r²SCAN+rVV10 predicts that CsKAu2Te2 in P-3m1 has a Fermi-level DOS including spin-orbit effects of 0.02 per eV per atom.